At the PBEsol level, In3Cd3ZnMg (P1) shows a mean distance from Zn to its 12 nearest neighbours of 3.113 Å.